Computed values

Task: estimate the r2SCAN+U result for CaMn4O5(120) [#82].
Answer: ionization energy 3.91 eV

Q: What does r2SCAN meta-GGA give for the (10-13) surface of LiZnGa [P63/mmc]?
A: The surface energy is 0.71 J/m2.